We ran r2SCAN meta-GGA on the (100) facet of Sc₂Si₃ (#43) (4.5 Å film) and found that its work function Φ is 3.33 eV.

When the neutral point defect Ta_Nb (site 3 of 3) in Nb₃O₁₀Ta (#1) (28-atom cell, from the pure elements) is calculated with r2SCAN+rVV10, the energy of formation is -0.63 eV.

When Cd₂SeTe (#115) is calculated with BLYP, the atomic volume is 34.3 Å^3/atom.

We ran DFT (PBEsol) on Ga₄Mn₅Zn (#123) (remark: without LO-TO splitting) and found that its highest phonon wavenumber at q = 0 (without LO–TO splitting) is 274 1/cm.

When a neutral Al vacancy (next to 4 As) in GaAlAsSb (P-4m2) (32-atom cell, from the pure elements) is calculated with DFT-LDA (remark: doubtful: it includes the strain energy of another functional's geometry), the energy of formation is 3.62 eV.

When a 2D slab of Mo₂S₅Se₃Sn₂ (#8) (1 layer) is calculated with PET-MAD-S 1.6+D3(BJ) (machine-learned potential), the ΔEf is -0.45 eV atom⁻¹.

When Ag₂Cr₂MnS₆ (#12) is calculated with DFT (PBEsol), the ΔEf is -0.49 eV atom⁻¹.

When a neutral Ge interstitial in Ge7SSe5Te (Cm) (42-atom cell) is calculated with HSE06 hybrid DFT, the theoretical gap between the highest occupied and lowest unoccupied levels is 0.000 eV.

We ran vdW-DF-cx on the (100) facet of Ir₂SiSr₂ (#15) (9.6 Å film) and found that its work function Φ is 1.43 eV.

We ran BEEF-vdW on a neutral C interstitial in Rh2ZnIn5 (P42/m) (32-atom cell) and found that its DOS near EF (about ±0.4 eV) is 0.302 states/eV per atom.

When a neutral S-on-Ag antisite in YAgS2 (P3m1) (36-atom cell) is calculated with r2SCAN+D3(BJ)-ATM (remark: doubtful: a label or description may not fit the structure that was computed), the net spin magnetic moment per cell is 0.999 μ_B and the largest on-site spin moment is 0.153 μ_B.

We ran rVV10 on Hf₂S₃Se₃Zr (#157) and found that its atomic volume is 24.3 Å^3/atom.

We ran r2SCAN meta-GGA on a 2D slab of SeTeZr (#186) (2 layers) (remark: doubtful: the gap is so narrow that the bands may be crossed or inverted) and found that its theoretical electronic band gap is 0.07 eV.

We ran r2SCAN+rVV10 on NiTi2O5 (Cmcm) and found that its magnetic moment per atom is 0.25 μB per atom.

We ran DFT (PBEsol) on In₂SeSn (#122) and found that its ΔEf is -0.18 eV atom⁻¹.

We ran DFT (PBEsol) on the neutral point defect Li_Mn in LiMnSb (#129) (24-atom cell) (remark: doubtful: the moment doesn't fit the electron count, so bands are partly filled on this k-mesh) and found that its net spin magnetic moment per cell is 4.444 μ_B and its largest on-site spin moment is 3.839 μ_B.